Simulation summary

Crystal & System & Functional & Remark & Result \\
\hline
amorphous 10:1:1 indium-gallium-zinc oxide & In atom (bonded to 4 O; to 5 O without the defect; 2.67 Å from the defect) at an O vacancy holding one H (charge +1; as H on metal; the missing O was bonded to 2 In and 1 Ga; nearest metals Ga at 2.0 Å, In at 2.4 Å, In at 2.7 Å, In at 3.1 Å and In at 3.3 Å) & LAK on r2SCAN geometries & such values missed their lab check, which had only other elements; a learned potential made the glass & ¹¹⁵In nuclear quadrupole coupling constant (C_Q) -229 MHz \\
initially clean m-HfO₂(001) with 2.8 HBr/nm² adsorbed (rearranged structure) & 1.05 nm² supercell & r2SCAN+rVV10 & - & mean net atomic charge (Bader) before modification, surface O that gains 1 added H neighbours -1.28 e; mean net atomic charge (Bader) after modification, surface O with 1 added H neighbors -1.32 e; ⟨d(O–Hf)⟩ of the intact back bonds before modification for surface O bonded to 1 of the added H atoms 1.975 Å; mean O–Hf back-bond length after modification, intact back bonds of surface O bonded to 1 added H 2.126 Å \\